{"compound": "GaP", "space_group": "P42/mnm", "system": "(001) surface, 3.8 Å film", "method": "r2SCAN", "ionization energy [eV]": 6.10, "observed": "GaP (F-43m): ionisation energy 5.86 eV"}
{"compound": "Y4LaAs5(100) surface", "space_group": "#12", "system": "11.9 Å film", "method": "rMS-RPBEl", "ionization energy [eV]": 3.77}
{"compound": "PbY2Te4(001) surface", "space_group": "#12", "system": "20.4 Å film", "method": "BEEF-vdW", "ionization energy [eV]": 5.61}
{"compound": "SrBa2S3(010) surface", "space_group": "#71", "system": "9.3 Å film", "method": "HSE06", "ionization energy [eV]": 4.89}